Crystal, Space group, System, Functional, Remark, Result
Ga6P5Sb (010) surface, "Cm, monoclinic", 5.9 Å film, HISS, -, CBM depth below vacuum 4.69 eV
Ti3Rh2Au, P4/mmm, "Nb substituting for Ti (next to 8 Rh and 4 Ti), 1 in 12", rev-vdW-DF2, doubtful, net spin magnetic moment per cell 3.39 Bohr magnetons
Ca2Rh2Sb (100) surface, "C2/c, monoclinic", 14.4 Å film, HISS, -, electronic density of states near the Fermi level (within about 0.2 eV) 0.279 states/eV per atom
Zr4PtSi, P4/mcc, "neutral Pt interstitial, 24-atom cell", r²SCAN, -, electronic density of states near the Fermi level (within about 0.4 eV) 0.849 states/eV per atom